DFT results

With DFT (PBEsol), we obtain for YbNiSb (space group F-43m) a ΔE_f of -0.7 eV per atom.
With PW91, we obtain for ordered Co2Si0.5Ge0.5 (space group #187) (remark: doubtful: it includes the strain energy of another functional's geometry) a ΔE_f of -0.2 eV per atom.
With SevenNet-l3i5+D3(BJ) (machine-learned potential), we obtain for ordered Hg0.5Cd0.5Se (space group #186) a ΔE_f of -0.4 eV per atom.
Calculations on ScAgCoF6 (space group #150) with PBE+U yield a ΔE_f of -2.9 eV per atom.